{"compound": "non-crystalline HfO2 carrying 6.7 OH per nm² of surface", "system": "As atom (bonded to 3 H, and to Hf of the surface) of intact adsorbed AsH3, at a coverage of 0.84/nm²", "method": "PBEsol ΔSCF on r²SCAN+rVV10 geometries", "remark": "not checked against measurements; one small patch, and a learned potential made the glass", "As 3d5/2 binding energy shift relative to As bonded to 3 H in gas-phase AsH3 [eV]": -1.29}
{"compound": "α-cristobalite SiO2(101) with 4.9 Q³ silanols/nm²", "system": "O atom (in Cl3H2HfO3Zr; bonded to Zr and Hf) of the adsorbed product of the step Hf-O-H* + ZrCl4 → Hf-O-ZrCl3* + HCl (earlier: HfCl4 binds at O-H and loses Cl as HCl, then H2O replaces the grafted group's Cl with OH, releasing HCl (three times)), at a coverage of 0.61/nm²", "method": "r²SCAN on r²SCAN+rVV10 geometries", "remark": "the product may have lower forms", "ground-state q_Bader(O) [e]": -1.21, "net Bader charge of the core-ionized oxygen atom, core-hole charge included [e]": -0.73, "gain in QTAIM electron population of the adsorbate due to the core hole (exaggerates the charge transfer)": 0.14}
{"compound": "gas-phase reaction RhCl(PF3)2 → Rh(PF3)2 + Cl", "method": "a collision-limit estimate on ωB97M-V//PBE0-D3(BJ) with Lindemann falloff", "remark": "not checked against measurements", "common logarithm of an upper bound to k in s⁻¹ at 300 °C, N2 bath gas at 100 Pa": -14.7}
{"compound": "Ir lattice-matched in-plane to an Ag(110) substrate", "method": "PBEsol", "remark": "the same calculation in r2SCAN+rVV10 missed its lab check on wetting; two layers have merged into one denser, buckled layer", "energy per atom to add ML 3, referenced to strain-free bulk metal [eV]": 0.75}
{"compound": "gas-phase dissociation GeMe3(acac)⁻ → GeMe3 + acac⁻", "system": "acac: acetylacetonato", "method": "ωB97M-V//ωB97X-D3(BJ)", "remark": "not checked against measurements; the ion is at best metastable", "0 K dissociation energy [eV]": 0.63}
{"compound": "H interstitial (H_i) near the interface, m-HfO2(001) on a-SiO2", "system": "in monoclinic HfO2, 4.7 Å from interface 1, bonded to 1 O in the +1 charge state and to 3 Hf in the -1 charge state", "method": "TASK", "remark": "one site in one model; a metastable level in HSE06; the H stays a proton, with its electrons on the stack's own atoms; the same calculation in HSE06 missed its lab check", "height of the +1/0 charge-state transition level above the valence band maximum of monoclinic HfO2 [eV]": 5.08, "height of the 0/-1 charge-state transition level above the valence band maximum of monoclinic HfO2 [eV]": 2.03}
{"compound": "gas-phase dissociative ionization e⁻ + GeMe2(OH)2 → GeMe2(OH) + OH⁺ + 2 e⁻", "method": "ωB97M-V//ωB97X-D3(BJ)", "remark": "not checked against measurements", "thermodynamic energy threshold E_thr at 0 K [eV]": 17.56}
{"compound": "LuAg4", "space_group": "I4/m", "system": "r2SCAN structure", "method": "r²SCAN+SOC", "ballistic conductance per unit area across the (001) plane [×10¹⁵ S/m²]": 0.469, "ballistic conductance per unit area across the (100) plane [×10¹⁵ S/m²]": 0.442, "ballistic conductance per unit area across the (110) plane [×10¹⁵ S/m²]": 0.461, "ballistic conductance per unit area across the (101) plane [×10¹⁵ S/m²]": 0.493, "ballistic conductance per unit area across the (111) plane [×10¹⁵ S/m²]": 0.503}
{"compound": "amorphous In-Ga-Zn oxide (In:Ga:Zn = 1:3:6)", "system": "O vacancy holding one H (charge 0; with one electron trapped on metals)", "method": "LAK on r²SCAN geometries", "remark": "not checked against measurements; a learned potential made the glass; such forms are almost never the stable ones; some sites may ionize in a larger cell", "mean overall electron spin resonance rms line width due to In, Ga and H hyperfine structure across 14 sites [mT]": 56.4, "σ of the entire EPR pattern (In, Ga and H hfs), min of 14 sites [mT]": 2.8, "SD of the complete ESR hyperfine pattern from In, Ga and H (maximum of 14 sites) [mT]": 109.9, "1σ spread over 14 sites in the rms width of the full EPR spectrum due to In, Ga and H hyperfine splittings [mT]": 39.6}
{"compound": "polar orthorhombic (Pca21) Hf0.5Zr0.5O2 with Sb on 18.8% of the cation sites and compensating vacancies on 4.69% of the O sites", "system": "stress-free, one quasi-random Hf13Zr13Sb6O61 cell, uniform polarization reversal with oxygen crossing the cation planes, through Pbcm", "method": "PBEsol", "remark": "the same calculation in r2SCAN+rVV10 missed its lab check; real films switch at far lower fields", "intrinsic coercive field for forward switching, from the steepest slope of the energy path [MV/cm]": 15.8, "intrinsic Ec from the steepest slope of the path (backward) [MV/cm]": 12.9}
{"compound": "CoCp(CO)2 adsorbed on fluorinated β-Ga2O3(010), with 2.9 terminal F and 8.7 bridging F per nm²", "system": "coverage 0.73 per nm², intact", "method": "r²SCAN+rVV10", "remark": "the surface is metastable, as it has a lower form; a bond of the surface opens", "shortest bond length between an Co atom of the adsorbate and an Ga atom of the surface [Å]": 2.46, "maximum change in Co–C bond length upon adsorption [Å]": 0.046, "largest Δr(C–C) upon adsorption [Å]": 0.034, "maximum change in C–O bond length upon adsorption [Å]": -0.014}
{"compound": "the gas-phase dissociative electron attachment e⁻ + IrO2Br2 → IrO2Br + Br⁻", "method": "PBE0-D3(BJ)//ωB97X-D3(BJ)", "remark": "not checked against measurements", "thermodynamic energy threshold E_thr at 0 K [eV]": -2.17}